First-principles data

* triclinic Mg4MnN4 [P-1, No. 2]: DFT (r2SCAN) C44 48.3 GPa, C55 53.5 GPa, C66 75.6 GPa, C14 -6.9 GPa, C15 -9.1 GPa, C16 -8.4 GPa
* triclinic YPdF6 [P-1, No. 2]: DFT (r2SCAN) C11 23.2 GPa, C12 4.8 GPa, C13 17.5 GPa, C22 35.2 GPa, C23 26.5 GPa, C33 63.0 GPa
* tetragonal Hf4NbN4 [I4/m, No. 87]: DFT (r2SCAN) C16 9.6 GPa
* dwornikite (NiSO4·H2O): r2SCAN+U C44 36.0 GPa, C55 46.4 GPa, C66 25.6 GPa, C15 -30.4 GPa, C25 -8.6 GPa, C35 -7.9 GPa
* ZrSe5 [Cmcm]: r2SCAN+rVV10 C11 121 GPa, C12 6.7 GPa, C13 27.7 GPa, C22 34.3 GPa, C23 6.6 GPa, C33 78.7 GPa
* monoclinic In6Ga [C2/m, No. 12]: DFT (r2SCAN) (remark: elastically unstable) C46 5.7 GPa
* triclinic calcium triphosphide (CaP3) [P-1, No. 2]: DFT (r2SCAN) C11 131 GPa, C12 29.5 GPa, C13 24.3 GPa, C22 82.0 GPa, C23 29.9 GPa, C33 127 GPa
* RuRh3Zn2 [P4/mmm]: DFT (r2SCAN) C11 391 GPa, C12 114 GPa, C13 196 GPa, C33 246 GPa, C44 146 GPa, C66 111 GPa
* triclinic C28H24N2S2 [P-1, No. 2]: r2SCAN+rVV10 C11 20.5 GPa, C12 7.0 GPa, C13 10.8 GPa, C22 23.9 GPa, C23 9.6 GPa, C33 16.7 GPa
* monoclinic Mg5MnO6 [C2/m, No. 12]: r2SCAN+U C46 -20.4 GPa
* tetragonal Mg4Au5Bi [P4/mmm, No. 123]: DFT (r2SCAN) C11 107 GPa, C12 75.1 GPa, C13 77.6 GPa, C33 102 GPa, C44 22.2 GPa, C66 41.8 GPa
* C10H11CrNO2 [P21/m]: r2SCAN+rVV10 C11 16.8 GPa, C12 7.9 GPa, C13 10.9 GPa, C22 20.8 GPa, C23 6.2 GPa, C33 27.7 GPa